First-principles data

- YCu2As2 [P-3m1]: r2SCAN meta-GGA cell volume per atom 18.6 Å3/atom